Compound & Symmetry & Case & Method & Remark & Result \\
\hline
ferroelectric LiTaO3 & R3c & Pt on Li's site & r²SCAN with HSE06 band edges & - & zero-phonon line (ZPL) for hole capture at q = -1 3.19 eV; relaxation energy E_rel (hole capture, initial charge -1) 1.07 eV; average phonon energy ⟨ħω⟩ for hole trapping at a defect of charge -1 50 meV; lower bound to the Huang-Rhys S factor for hole capture at a centre in charge state -1 21.6; classical barrier for nonradiative hole capture in charge state -1 1.04 eV; spectral width of the emission at T = 300 K (h⁺ capture, initial q = -1) 0.63 eV \\
Mg3CdTe4 & P-43m & interstitial Zn, an ordered alloy & r²SCAN+rVV10 with HSE06 band edges & a lower state may be missing & zero-phonon line (ZPL) for hole capture at q = 0 1.57 eV; relaxation energy E_rel (hole capture, initial charge 0) 0.50 eV; spectral width of the emission at T = 300 K (h⁺ capture, initial q = 0) 0.38 eV \\
zinc-blende GaP & F4̄3m & interstitial boron atom (Bᵢ) & r²SCAN with HSE06 band edges & a lower state may be missing; a charge may not be stable & zero-phonon line (ZPL) for hole capture at q = 0 1.47 eV; relaxation energy E_rel (hole capture, initial charge 0) 0.84 eV; spectral width of the emission at T = 300 K (h⁺ capture, initial q = 0) 0.51 eV \\
InAl₃P₄ & P4̄3m & interstitial ruthenium atom (Ruᵢ), ordered phase of the alloy & DD-RSH-CAM & a lower state may be missing; this method missed its lab check on levels & ZPL (e⁻ capture at q = +1) 1.32 eV; relaxation energy for electron capture in charge state +1 0.26 eV; mean phonon energy of the q → q − 1 electron-capture transition with q = +1 34 meV; lower bound on the Huang–Rhys factor S for electron capture in charge state +1 7.6; classical NMP barrier (e⁻ capture, initial charge state +1) 1.09 eV; emission peak energy for radiative electron capture in charge state +1 1.07 eV \\
InAl₃As₄ & P4̄3m & tantalum atom occupying an aluminum lattice site (TaAl), ordered phase of the alloy & DD-RSH-CAM & - & ZPL (e⁻ capture at q = +1) 1.22 eV; relaxation energy for electron capture in charge state +1 0.12 eV; mean phonon energy of the q → q − 1 electron-capture transition with q = +1 30 meV; lower bound on the Huang–Rhys factor S for electron capture in charge state +1 3.9; classical NMP barrier (e⁻ capture, initial charge state +1) 2.52 eV; emission peak energy for radiative electron capture in charge state +1 1.10 eV \\
MgZnSe₂ & P4̄m2 & scandium atom occupying a zinc lattice site (ScZn), ordered phase of the alloy & DD-RSH-CAM & this method missed its lab check on levels & zero-phonon line (ZPL) for hole capture at q = 0 3.27 eV; relaxation energy E_rel (hole capture, initial charge 0) 0.33 eV; average phonon energy ⟨ħω⟩ for hole trapping at a defect of charge 0 30 meV; lower bound to the Huang-Rhys S factor for hole capture at a centre in charge state 0 11.0; classical barrier for nonradiative hole capture in charge state 0 6.48 eV; peak emission energy Eem for hole capture at charge 0 (if radiative) 2.94 eV \\
GaAl₃P₄ & P4̄3m & potassium atom occupying a gallium lattice site (KGa), ordered phase of the alloy & HSE & - & ZPL (e⁻ capture at q = -1) 0.96 eV; relaxation energy for electron capture in charge state -1 0.19 eV; mean phonon energy of the q → q − 1 electron-capture transition with q = -1 42 meV; lower bound on the Huang–Rhys factor S for electron capture in charge state -1 4.6; classical NMP barrier (e⁻ capture, initial charge state -1) 0.76 eV; emission peak energy for radiative electron capture in charge state -1 0.77 eV \\
GaAl7N8 & Cm & Gd on Ga's site, an ordered alloy & HSE & - & ZPL (e⁻ capture at q = +1) 4.98 eV; relaxation energy for electron capture in charge state +1 0.75 eV; mean phonon energy of the q → q − 1 electron-capture transition with q = +1 71 meV; lower bound on the Huang–Rhys factor S for electron capture in charge state +1 10.5; classical NMP barrier (e⁻ capture, initial charge state +1) 6.00 eV; emission peak energy for radiative electron capture in charge state +1 4.24 eV \\
YAG (Y₃Al₅O₁₂) & Ia3̄d & potassium atom occupying an aluminum lattice site (KAl), Wyckoff 16a site, 6-fold coordinated by O, mean neighbour distance 1.92 Å & DD-RSH-CAM & a lower state may be missing & ZPL (e⁻ capture at q = -1) 5.26 eV; relaxation energy for electron capture in charge state -1 1.43 eV; mean phonon energy of the q → q − 1 electron-capture transition with q = -1 67 meV; lower bound on the Huang–Rhys factor S for electron capture in charge state -1 21.2; classical NMP barrier (e⁻ capture, initial charge state -1) 2.58 eV; emission peak energy for radiative electron capture in charge state -1 3.84 eV \\
Ge₄SeS₃ & P1̄ & interstitial copper atom (Cuᵢ), ordered phase of the alloy & r²SCAN+rVV10 with HSE06 band edges & a lower state may be missing & zero-phonon line (ZPL) for hole capture at q = -1 0.96 eV; relaxation energy E_rel (hole capture, initial charge -1) 0.30 eV; average phonon energy ⟨ħω⟩ for hole trapping at a defect of charge -1 19 meV; lower bound to the Huang-Rhys S factor for hole capture at a centre in charge state -1 16.2; classical barrier for nonradiative hole capture in charge state -1 0.36 eV; spectral width of the emission at T = 300 K (h⁺ capture, initial q = -1) 0.30 eV \\
rhombohedral LaAlO₃ & R3̄c & gallium atom occupying a lanthanum lattice site (GaLa) & r²SCAN with HSE06 band edges & - & zero-phonon line (ZPL) for hole capture at q = -2 3.02 eV; relaxation energy E_rel (hole capture, initial charge -2) 1.48 eV; average phonon energy ⟨ħω⟩ for hole trapping at a defect of charge -2 38 meV; lower bound to the Huang-Rhys S factor for hole capture at a centre in charge state -2 39.1; classical barrier for nonradiative hole capture in charge state -2 0.40 eV; spectral width of the emission at T = 300 K (h⁺ capture, initial q = -2) 0.70 eV \\
2H-MoSe2 & P63/mmc & Rh on Mo's site & DD-RSH-CAM & - & zero-phonon line (ZPL) for hole capture at q = -1 0.91 eV; relaxation energy E_rel (hole capture, initial charge -1) 0.12 eV; average phonon energy ⟨ħω⟩ for hole trapping at a defect of charge -1 16 meV; lower bound to the Huang-Rhys S factor for hole capture at a centre in charge state -1 7.2; classical barrier for nonradiative hole capture in charge state -1 1.34 eV; peak emission energy Eem for hole capture at charge -1 (if radiative) 0.79 eV \\